DFT results

Compound	Case	Method	Remark	Result
elementary step Ir(CH<sub>2</sub>CHCH<sub>2</sub>)* → Ir(CH<sub>2</sub>CHCH)* + H* on the Si-precovered (15.3 per nm²) Si-terminated IrSi(011) surface, axes b < a < c	cell cross-section 1.57 nm^2	rev-vdW-DF2	this method puts whole depositions too far uphill; the surface itself rearranges; an adsorbed state may be short-lived; the layer is metastable	reaction energy with each species adsorbed separately 0.30 eV
dissociation of Mo(cyclo[CCHCHCHCH])* into Mo* and cyclo[CCHCHCHCH]* on the Si-terminated Mo<sub>5</sub>Si<sub>3</sub>(110) surface	-	optB88-vdW//rev-vdW-DF2	this method puts whole depositions too far uphill	reaction energy with each species adsorbed separately 1.60 eV
the reaction SiI3CH2CHCH2* → CH2CHCH2* + SiI3* on Co/Si-terminated CoSi2(110)	-	RPBE//rev-vdW-DF2	not checked against measurements	reaction energy with each species adsorbed separately -0.79 eV
the reaction NH3* → NH2* + H* on Ru(10-15) precovered with 1.8 acac per nm²	1.69 nm² cell, acac: acetylacetonate	r2SCAN+rVV10//rev-vdW-DF2	not checked against measurements	reaction energy with each species adsorbed separately -0.43 eV
hydroxylated m-HfO<sub>2</sub>(001) (7.6 bridging OH nm⁻²)	reaction O-H* + O-GaMe2* → (O)2GaMe* + CH4 (later ligand exchange; following O-H* + GaMe3 → O-GaMe2* + CH4; the grafted Ga is bonded to two O of the surface), slab area 1.06 nm² per cell	r2SCAN+rVV10	not checked against measurements	reaction energy to separated products at the most favourable site found -0.32 eV
otherwise chlorine-covered germanium (001)-(2×1) surface	reaction GeCl2(g) → GeCl2* (addition to dangling bonds; the Ge atom bridges the two sites) at the two atoms of one dimer (bare Ge and bare Ge), periodic surface cell, 2.56 nm²	rev-vdW-DF2//r2SCAN+rVV10	not checked against measurements	reaction energy relative to the separated reactants -0.66 eV
the reaction HCOOH* + Cl* → HCOO* + HCl* on Mo(321) precovered with 7.2 Cl per nm²	1.11 nm² cell	optB88-vdW//rev-vdW-DF2	not checked against measurements; the layer rearranges into a higher form than its reference, and a lower one may exist	reaction energy with each species adsorbed separately 1.12 eV
α-cristobalite SiO2(101) with 4.9 single silanols per nm²	reaction O-Sb(NMe2)2* + O → O-Sb(NMe2)(NMeCH2)* + OH (hydrogen abstraction by a radical; following O-H* + Sb(NMe2)3 → O-Sb(NMe2)2* + HNMe2; the grafted Sb is bonded to one O of the surface), 1.63 nm² cell	RPBE//r2SCAN+rVV10	not checked against measurements	E<sub>rxn</sub> (separated products vs. separated reactants) -0.86 eV
Cp(ads) + O(ads) → cyclo[CCHCHCHCH](ads) + OH(ads) on the Pt(111) surface	-	rev-vdW-DF2	not checked against measurements	reaction energy with each species adsorbed separately 0.80 eV
InGaZnO<sub>4</sub> (amorphous)	reaction In-O + HF → In-F + H-O of one molecule with one In-O bond, at one 2.1 Å bond picked for a low product, with the attacked In bonded to 5 O, and the leaving O to 2 In and 2 Zn at angles of 101°, 119° and 128° to the bond	rev-vdW-DF2 on r2SCAN+rVV10 geometries	the same calculation in r2SCAN+rVV10 missed its lab check on reaction energies; a learned potential made the glass; the search is unsure in glasses with a metal; the molecule falls apart with no barrier; the attacked bond doesn't fully break	ΔE<sub>r</sub> with respect to the isolated gas molecule and the empty glass host (exothermic if < 0) -1.00 eV
SiFCH<sub>3</sub>* dissociation into CH<sub>3</sub>* and SiF* on the Si/Ti-terminated Ti<sub>5</sub>Si<sub>3</sub>(0001) surface	-	optB88-vdW//rev-vdW-DF2	not checked against measurements; the program warned about an electronic state	reaction energy with each species adsorbed separately -0.17 eV
the reaction HCO* → CH* + O* on Al/Cu-terminated θ-CuAl2(101)	-	r2SCAN+rVV10//rev-vdW-DF2	not checked against measurements; the surface itself rearranges	reaction energy with each species adsorbed separately -1.55 eV
CCHCHCHCO(ads) → CCHCHCHC(ads) + O(ads) on the Ir(100) surface	-	r2SCAN+rVV10//rev-vdW-DF2	not checked against measurements	reaction energy with each species adsorbed separately -0.24 eV
CH<sub>3</sub>CHCH<sub>2</sub>(ads) → CH<sub>3</sub>CHCH(ads) + H(ads) on the Rh(100) surface	-	rev-vdW-DF2	not checked against measurements	reaction energy with each species adsorbed separately -0.18 eV
the reaction Al(N(CH3)2)(hfac)* → Al(N(CH3)2)* + hfac* on Al/Cu-terminated η2-CuAl(001) (axes b < c < a)	hfac: hexafluoroacetylacetonate	rev-vdW-DF2	this method puts whole depositions too far uphill	reaction energy with each species adsorbed separately 0.81 eV
reaction Mo(C<sub>6</sub>H<sub>6</sub>)<sub>2</sub>* → Mo(C<sub>6</sub>H<sub>6</sub>)* + C<sub>6</sub>H<sub>6</sub>* on Mo/Si-terminated tetragonal MoSi<sub>2</sub>(110)	-	r2SCAN+rVV10//rev-vdW-DF2	this method puts whole depositions too far uphill	reaction energy with each species adsorbed separately -2.00 eV
(001)-(2×1) surface of Ge, clean away from the reaction site	reaction F* + H* → HF(g) (recombinative desorption) at the two atoms of one dimer (Ge-F and Sn-H), periodic surface cell, 2.56 nm²	r2SCAN+rVV10	not checked against measurements	energy change of reaction, final state = separated products 1.23 eV; energy of reaction to the adsorbed products (desorption not included) 0.99 eV; energy required to desorb the gaseous product 0.24 eV
AlH(CH<sub>3</sub>)<sub>2</sub>* dissociation to Al(CH<sub>3</sub>)<sub>2</sub>* + H* on the RuAl(110) surface exposing both Al and Ru	-	optB88-vdW//rev-vdW-DF2	this method puts whole depositions too far uphill	reaction energy with each species adsorbed separately -0.07 eV
amorphous Al2SiO5	reaction Al-O + NH3 → Al-NH2 + H-O of one molecule with one Al-O bond, at one 1.7 Å bond picked for a low transition state, with the attacked Al bonded to 4 O, and the leaving O to 2 Al at an angle of 126° to the bond	PBE0-D3(BJ) on r2SCAN+rVV10 geometries	the same calculation in r2SCAN+rVV10 missed its lab check on reaction energies; a learned potential made the glass; other bonds change too; the search is unsure in glasses with a metal; the attacked bond doesn't fully break	ΔE<sub>r</sub> with respect to the isolated gas molecule and the empty glass host (exothermic if < 0) -0.98 eV
reaction ZrCp2Cl* + AlH3Cl* → ZrHCp2Cl* + AlH2Cl* on Al-terminated D023-ZrAl3(110)	-	r2SCAN+rVV10//rev-vdW-DF2	this method puts whole depositions too far uphill	reaction energy with each species adsorbed separately -0.58 eV
the reaction SiH3SiH2* → SiH3* + SiH2* on Si-terminated Mo3Si(110) precovered with 14.8 Si per nm²	1.35 nm² cell	optB88-vdW//rev-vdW-DF2	not checked against measurements; the surface itself rearranges; an adsorbed state may be short-lived; the layer has a lower arrangement that the search missed	reaction energy with each species adsorbed separately -0.76 eV
reaction AlH2(iPr-amd)* → AlH(iPr-amd)* + H* on Al-terminated NiAl(100)	iPr-amd: N,N'-diisopropylacetamidinate	r2SCAN+rVV10//rev-vdW-DF2	this method puts whole depositions too far uphill	reaction energy with each species adsorbed separately -0.11 eV
reaction W((CH3)3CN)2(N(CH3)2)2* + H* → W((CH3)3CN)2(N(CH3)2)* + HN(CH3)2* on Si-terminated tetragonal WSi2(112)	-	optB88-vdW//rev-vdW-DF2	this method puts whole depositions too far uphill	reaction energy with each species adsorbed separately -0.51 eV
Nb<sub>2</sub>O<sub>5</sub> (amorphous)	reaction Nb-O + H2 → Nb-H + H-O of one molecule with one Nb-O bond, lowest of all such bonds tested	rev-vdW-DF2 on r2SCAN+rVV10 geometries	the same calculation in r2SCAN+rVV10 missed its lab check on reaction energies; a learned potential made the glass; the search is unsure in glasses with a metal; reducing the cations instead may be far more favourable; the attacked bond doesn't fully break	ΔE<sub>r</sub> with respect to the isolated gas molecule and the empty glass host (exothermic if < 0) -0.24 eV
reaction dmap* + CH<sub>3</sub>CH<sub>2</sub>OH* → Hdmap* + CH<sub>3</sub>CH<sub>2</sub>O* on Ni(111)	Hdmap: 1-dimethylamino-2-propanol, dmap: 1-dimethylamino-2-propoxide	r2SCAN+rVV10//rev-vdW-DF2	not checked against measurements	reaction energy with each species adsorbed separately 0.37 eV
otherwise clean InN(10-10)	reaction Al(CH3)2* + H* → AlCH3* + CH4(g) (elimination from an adsorbed fragment; the group's CH3 leaves with the other site's H) at two bonded surface atoms (In-H and N-Al(CH3)2), 1.61 nm² cell	HSE06-D3(BJ)//r2SCAN+rVV10	not checked against measurements; its electronic state is in doubt; the initial surface has a lower form; the surface rearranged as it relaxed	energy of reaction to the adsorbed products (desorption not included) 0.01 eV
otherwise H-covered Si(001)-(2×1) with SB steps (nonrebonded)	reaction BH2* + H* → BH* + H2(g) (elimination from an adsorbed fragment; the group's H leaves with the other site's H) at two neighbouring atoms of a step's edge (Si-BH2 and Si-H), periodic surface cell, 4.73 nm²	r2SCAN+rVV10	not checked against measurements; other bonds change too; the path's product lies well above the lowest	energy change of reaction, final state = separated products 2.41 eV; energy of reaction to the adsorbed products (desorption not included) 2.37 eV; energy required to desorb the gaseous product 0.04 eV
Cl/Si<sub>0.5</sub>Ge<sub>0.5</sub>(100)-(2×1) at a coverage of one Cl on each dimer atom	etch step (*Ge)SiCl3 + *Ge-Cl → *Ge + *Ge + SiCl4(g) (SiCl4 leaving, with a neighbour's Cl; once the site has reacted with 2 Cl2), at the Si that starts bonded to Cl at 2.07, Cl at 2.07, Cl at 2.08, Cl at 2.68 and Ge at 2.55 Å, whose 2.55 Å bond breaks, 1.22 nm² cell	rev-vdW-DF2//r2SCAN+rVV10	r2SCAN+rVV10 missed its lab check on desorption; includes the strain of a crowded layer; may include the relief of strain in an etched pit; one random arrangement of the alloy	reaction energy E<sub>rxn</sub> with the separated products as the final state -1.63 eV; E<sub>des</sub> of the gaseous product 0.32 eV
GaN(0001) with 75 % F coverage relative to top-layer Ga	ligand transfer F* + Hacac → acac* + HF, which hands acac to a top Ga atom (originally bonded to 3 N and 3 F), 1.40 nm^2 surface supercell	HSE06-D3(BJ)//r2SCAN+rVV10	not checked against measurements; other bonds change too; the polar slab has an unscreened field	ΔE<sub>rxn</sub> from the most strongly bound state found to the separated products 1.54 eV
AlH(CH<sub>3</sub>)<sub>2</sub>* → AlH(CH<sub>3</sub>)* + CH<sub>3</sub>* step on a mixed Al/Ir-terminated IrAl(110) slab carrying 7.8 co-adsorbed CH<sub>3</sub> per nm² beforehand	cell cross-section 1.02 nm^2	RPBE//rev-vdW-DF2	this method puts whole depositions too far uphill; an adsorbed state may be short-lived; the surface itself rearranges; the layer rearranges into a higher form than its reference, and a lower one may exist	reaction energy with each species adsorbed separately 1.31 eV
clean (111) surface of Cu	reaction AlMe* → Al* + Me* (further dissociation; following AlMe3 → AlMe2* + Me* and then AlMe2* → AlMe* + Me*; the grafted Al is bonded to three Cu of the surface), periodic surface cell, 0.88 nm²	RPBE//r2SCAN+rVV10	not checked against measurements	reaction energy (ΔE<sub>rxn</sub>) 1.82 eV; ΔE<sub>rxn</sub>, product at the best site found 0.51 eV
β-Si<sub>3</sub>N<sub>4</sub>(0001) (NH<sub>2</sub>: 6.0/nm², NH: 6.0/nm²)	reaction N-Zr(NH2)2(NMe2)* + NH3 → N-Zr(NH2)3* + HNMe2 (co-reactant's ligand exchange; following N-H* + Zr(NMe2)4 → N-Zr(NMe2)3* + HNMe2 and then N-Zr(NMe2)3* + NH3 → N-Zr(NH2)(NMe2)2* + HNMe2 and then N-Zr(NH2)(NMe2)2* + NH3 → N-Zr(NH2)2(NMe2)* + HNMe2; the grafted Zr is bonded to one N, one NH and one NH2 of the surface), slab area 1.50 nm² per cell	rev-vdW-DF2//r2SCAN+rVV10	not checked against measurements	energy of reaction ΔE<sub>r</sub> (reactants and products both separated) 0.23 eV; overall reaction energy at the most favourable site found (isolated reactants → isolated products) 0.18 eV; ΔE<sub>rxn</sub> from separated reactants to products still adsorbed on the surface -0.22 eV; ΔE<sub>des</sub> (gaseous product) 0.45 eV